Calculated properties

Calculations on a Ga atom (neighbours O at 1.82, 1.82, 1.82 and 1.91 Å; nearest metal Zn at 3.04 Å; 2.25 Å from the defect) at an O vacancy (charge +2; the missing O was bonded to 2 In, 1 Ga and 1 Zn; nearest metals In at 2.1 Å, Ga at 2.2 Å, In at 2.3 Å, Zn at 2.6 Å and In at 3.2 Å) in In-Ga-Zn oxide (amorphous, 2:3:1 metal atomic ratio) with HSE06 on r2SCAN geometries (remark: such values missed their lab check; a learned potential made the glass; the sign means little, as η is near 1) yield a quadrupole coupling C_Q of ⁷¹Ga of 23.8 MHz and a field-gradient asymmetry η of 0.97.
With DFT (r2SCAN), we obtain for a Ga atom (bonded to 4 O; 2.69 Å from the defect) at interstitial H (charge -1; as H on metal; nearest metals In at 1.8 Å, Ga at 2.5 Å, Ga at 2.7 Å, Ga at 2.9 Å and Ga at 3.0 Å) in amorphous In-Ga mixed oxide with a molar In-to-Ga ratio of 1:5 (remark: such values missed their lab check; a learned potential made the glass; usually not the lowest form at this charge) a quadrupole coupling C_Q of ⁷¹Ga of -10.0 MHz and a field-gradient asymmetry η of 0.83.
Calculations on a Ga atom (bonded to 4 O; 2.60 Å from the defect) at interstitial H (charge -1; as a hydroxyl; nearest metals Ga at 2.3 Å, Ga at 2.4 Å, Ga at 2.6 Å, Ga at 2.7 Å and Zn at 3.1 Å) in amorphous Ga-Zn mixed oxide with a molar Ga-to-Zn ratio of 5:1 with HSE06 on r2SCAN geometries (remark: such values missed their lab check; a learned potential made the glass; metals trap two of the electrons) yield a quadrupole coupling C_Q of ⁷¹Ga of -21.7 MHz.
With LAK on r2SCAN geometries, we obtain for a Ga atom (bonded to 4 O; 2.84 Å from the defect) at an O vacancy holding one H (charge +1; as H on metal; the missing O was bonded to 2 Ga and 1 Zn; nearest metals Ga at 1.6 Å, Zn at 2.6 Å, Ga at 2.7 Å, Ga at 2.9 Å and Ga at 3.1 Å) in In-Ga-Zn oxide (amorphous, 1:2:1 metal atomic ratio) (remark: such values missed their lab check; a learned potential made the glass) a quadrupole coupling C_Q of ⁷¹Ga of -11.0 MHz.
With DFT (r2SCAN), we obtain for a Ga atom (bonded to 5 O; 2.42 Å from the defect) at interstitial H (charge -1; as a hydroxyl; nearest metals Ga at 2.4 Å, Ga at 2.7 Å, In at 2.8 Å, In at 3.0 Å and Ga at 3.1 Å) in amorphous In-Ga-Zn oxide (In:Ga:Zn = 1:4:1) (remark: such values missed their lab check; a learned potential made the glass; metals trap two of the electrons, and in HSE06 such forms are almost never as stable as charge +1) a quadrupole coupling C_Q of ⁷¹Ga of 12.3 MHz and a field-gradient asymmetry η of 0.58.
Calculations on a Ga atom (bonded to 4 O; 3.34 Å from the defect) at an O vacancy holding one H (charge +1; as H on metal; the missing O was bonded to 2 Ga; nearest metals Ga at 1.8 Å, Ga at 2.0 Å, Ga at 2.7 Å, In at 3.3 Å and In at 3.6 Å) in amorphous In-Ga oxide (In:Ga = 1:2) with DFT (r2SCAN) (remark: such values missed their lab check; a learned potential made the glass) yield a quadrupole coupling C_Q of ⁷¹Ga of -14.9 MHz and a field-gradient asymmetry η of 0.59.
With LAK on r2SCAN geometries, we obtain for a Ga atom (bonded to 4 O; 2.96 Å from the defect) at an O vacancy holding one H (charge -1; as H on metal; the missing O was bonded to 2 Ga and 1 Zn; nearest metals Zn at 1.8 Å, Ga at 1.8 Å, Ga at 2.4 Å, Ga at 3.0 Å and Ga at 3.2 Å) in amorphous Ga-Zn mixed oxide with a molar Ga-to-Zn ratio of 2:1 (remark: such values missed their lab check; a learned potential made the glass; it may ionize in a larger cell; metals trap two of the electrons; the sign means little, as η is near 1) a quadrupole coupling C_Q of ⁷¹Ga of -18.8 MHz.
With DFT (r2SCAN), we obtain for a Ga atom (bonded to 4 O; 2.45 Å from the defect) at interstitial H (charge +1; as a hydroxyl; nearest metals In at 2.4 Å, Ga at 2.4 Å, Ga at 2.5 Å, In at 2.6 Å and In at 3.8 Å) in amorphous In-Ga mixed oxide with a molar In-to-Ga ratio of 1:1 (remark: such values missed their lab check; a learned potential made the glass) a quadrupole coupling C_Q of ⁷¹Ga of 18.5 MHz and a field-gradient asymmetry η of 0.61.
With DFT (r2SCAN), we obtain for a Ga atom (bonded to 4 O; 2.60 Å from the defect) at interstitial H (charge -1; as a hydroxyl; nearest metals Zn at 2.3 Å, Zn at 2.4 Å, Ga at 2.6 Å, Zn at 2.6 Å and In at 3.0 Å) in In-Ga-Zn oxide (amorphous, 1:3:6 metal atomic ratio) (remark: such values missed their lab check; a learned potential made the glass; metals trap two of the electrons, and in HSE06 such forms are almost never as stable as charge +1; includes a lasting rearrangement of the glass) a quadrupole coupling C_Q of ⁷¹Ga of 13.8 MHz and a field-gradient asymmetry η of 0.86.
Calculations on a Ga atom (bonded to 4 O at 1.79 to 1.88 Å) in amorphous In-Ga-Zn oxide (In:Ga:Zn = 2:1:3) (defect-free, quenched sample 4) with LAK on r2SCAN geometries (remark: such values missed their lab check; a learned potential made the glass) yield a quadrupole coupling C_Q of ⁷¹Ga of -13.4 MHz.
Calculations on a Ga atom (bonded to 4 O; 2.76 Å from the defect) at an O vacancy holding one H (charge +1; as H on metal; the missing O was bonded to 1 Ga and 3 Zn; nearest metals Ga at 1.9 Å, Zn at 2.1 Å, Zn at 2.7 Å, Ga at 2.8 Å and Zn at 3.1 Å) in amorphous Ga-Zn oxide (Ga:Zn = 1:1) with DFT (r2SCAN) (remark: such values missed their lab check; a learned potential made the glass) yield a quadrupole coupling C_Q of ⁷¹Ga of 20.1 MHz and a field-gradient asymmetry η of 0.63.
Calculations on a Ga atom (neighbours O at 1.84, 1.86 and 1.87 Å; H at 1.66 Å; nearest metal Zn at 2.71 Å; 1.66 Å from the defect) at an O vacancy holding one H (charge +1; as H on metal; the missing O was bonded to 1 Ga and 2 Zn; nearest metals Ga at 1.7 Å, Zn at 1.9 Å, Zn at 3.3 Å, Zn at 3.3 Å and Ga at 3.3 Å) in amorphous Ga-Zn mixed oxide with a molar Ga-to-Zn ratio of 1:2 with DFT (r2SCAN) (remark: such values missed their lab check; a learned potential made the glass) yield a quadrupole coupling C_Q of ⁷¹Ga of -16.5 MHz and a field-gradient asymmetry η of 0.83.
With DFT (r2SCAN), we obtain for a Ga atom (bonded to 4 O; 3.52 Å from the defect) at an O vacancy holding one H (charge -1; as H on metal; the missing O was bonded to 2 In and 2 Zn; nearest metals Zn at 1.7 Å, Zn at 2.0 Å, In at 2.3 Å, In at 2.4 Å and Ga at 3.5 Å) in amorphous In-Ga-Zn oxide (In:Ga:Zn = 5:1:3) (remark: such values missed their lab check; a learned potential made the glass; it may ionize in a larger cell; metals trap two of the electrons, and in HSE06 such forms are almost never as stable as charge +1) a quadrupole coupling C_Q of ⁷¹Ga of 22.5 MHz and a field-gradient asymmetry η of 0.59.
With DFT (r2SCAN), we obtain for a Ga atom (with a share of the trapped electrons; neighbours O at 1.86, 1.94, 1.98 and 2.26 Å; nearest metal Ga at 2.53 Å; 1.81 Å from the defect) at an O vacancy with one H 3.0 Å away (charge -1; as H on metal; the missing O was bonded to 3 Ga; the metals nearest to the vacant site are Ga at 1.5 Å, Ga at 1.8 Å, Ga at 2.3 Å, Ga at 3.2 Å and Ga at 3.5 Å) in amorphous form of Ga2O3 (remark: such values missed their lab check; a learned potential made the glass; metals trap two of the electrons; the sign means little, as η is near 1) a quadrupole coupling C_Q of ⁷¹Ga of -12.7 MHz and a field-gradient asymmetry η of 0.94.
With DFT (r2SCAN), we obtain for a Ga atom (bonded to 5 O; 3.21 Å from the defect) at an O vacancy holding two H (charge +2; as one H on metal and a hydroxyl; the missing O was bonded to 2 In, 1 Ga and 1 Zn; nearest metals Zn at 1.8 Å, Ga at 1.9 Å, In at 2.8 Å, In at 2.8 Å and In at 3.2 Å) in In-Ga-Zn oxide (amorphous, 3:2:1 metal atomic ratio) (remark: such values missed their lab check; a learned potential made the glass) a quadrupole coupling C_Q of ⁷¹Ga of -29.1 MHz and a field-gradient asymmetry η of 0.61.
With LAK on r2SCAN geometries, we obtain for a Ga atom (bonded to 5 O; 3.89 Å from the defect) at interstitial H (charge +1; as a hydroxyl; nearest metals Ga at 2.4 Å, Zn at 2.4 Å, Ga at 2.9 Å, Zn at 3.0 Å and In at 3.3 Å) in In-Ga-Zn oxide (amorphous, 2:1:2 metal atomic ratio) (remark: such values missed their lab check; a learned potential made the glass) a quadrupole coupling C_Q of ⁷¹Ga of -18.1 MHz.
Calculations on a Ga atom (bonded to 4 O; 3.43 Å from the defect) at interstitial H (charge +1; as a hydroxyl; nearest metals Zn at 2.3 Å, Zn at 2.5 Å, Zn at 2.8 Å, Ga at 3.1 Å and Zn at 3.1 Å) in In-Ga-Zn oxide (amorphous, 3:1:2 metal atomic ratio) with DFT (r2SCAN) (remark: such values missed their lab check; a learned potential made the glass) yield a quadrupole coupling C_Q of ⁷¹Ga of 13.2 MHz and a field-gradient asymmetry η of 0.51.
Calculations on a Ga atom (bonded to 4 O at 1.82 to 1.89 Å) in amorphous In-Ga-Zn oxide (In:Ga:Zn = 5:1:6) (defect-free, quenched sample 7) with LAK on r2SCAN geometries (remark: such values missed their lab check; a learned potential made the glass; the sign means little, as η is near 1) yield a quadrupole coupling C_Q of ⁷¹Ga of -14.0 MHz.
With DFT (r2SCAN), we obtain for a Ga atom (bonded to 4 O; 3.95 Å from the defect) at an O vacancy (charge +2; the missing O was bonded to 1 Ga and 2 Zn; nearest metals Zn at 2.2 Å, Ga at 2.7 Å, Zn at 2.8 Å, Zn at 3.0 Å and Ga at 3.5 Å) in amorphous InGaZnO4 (cooled at 3 K/ps) (remark: such values missed their lab check; a learned potential made the glass; includes a lasting rearrangement of the glass) a quadrupole coupling C_Q of ⁷¹Ga of 14.6 MHz and a field-gradient asymmetry η of 0.05.